Calculated properties

Task: estimate the r2SCAN + spin-orbit coupling result for CB electrons in KSn₂Cl₅ (I4/mcm).
Answer: maximum PF/τ at room temperature 10 ×10¹⁰ W/(m K² s), maximum PF/τ at 600 K 27 ×10¹⁰ W/(m K² s) and maximum PF/τ at 900 K 42 ×10¹⁰ W/(m K² s)